Calculated properties

rhombohedral Al7P4As3 (space group R3)
functional: GGA-PBEsol
hole mass (harmonic mean over directions): 0.302 m_e
shear modulus (Hill average): 42.98 GPa
Young's modulus (Hill average): 109.5 GPa
elastic constant C11: 146.0 GPa
elastic constant C12: 52.13 GPa
elastic constant C13: 43.16 GPa

rhombohedral CaLi4Sb2 (space group R-3m)
functional: r²SCAN
hole mass (harmonic mean over directions): 0.297 m_e